At the GGA-PBE level, CaOsO2Se in P4/mmm, No. 123 shows a volume of 16.8 Å^3/atom.

According to PET-OMat-S (machine-learned potential), AuAlHf2O6 (gold aluminum hafnium oxide) in Pmm2, No. 25 (P = 5 GPa) has a volume of 13.0 Å^3/atom.